Computed values

Mo2IrRh [Cmmm, orthorhombic] by r2SCAN → electronic DOS in a window of about ±0.2 eV centered on the Fermi energy 0.509 states/eV per atom, average vF 6.610 10⁵ m/s, free-carrier plasma energy averaged over all directions 7.354 eV, directionally averaged resistivity–mean free path product 7.740 10⁻¹⁶ Ω m²
HfWB2 [Amm2] by MS-B86bl → electronic DOS in a window of about ±0.2 eV centered on the Fermi energy 0.164 states/eV per atom, average vF 5.176 10⁵ m/s